{"formula": "amorphous HfO2 with 6.7 OH/nm²", "case": "reaction [C3H3N2]H* + Hf(NMe2)4 → [C3H3N2]Hf(NMe2)3* + HNMe2 (Hf(NMe2)4 = tetrakis(dimethylamido)hafnium) at a full inhibitor layer of imidazole (bound by imidazole + OH* → C3H3N2* + H2O; 3.3 per nm²), less one molecule per cell,, 1.19 nm² cell", "xc": "optB88-vdW//r2SCAN+rVV10", "remark": "not checked against measurements; one patch of a glass that a learned potential made; other bonds change too", "adsorbed-product state energy with respect to the isolated reactants [eV]": -2.35, "reaction energy to the fully separated products, referenced to the separated reactants [eV]": -1.82}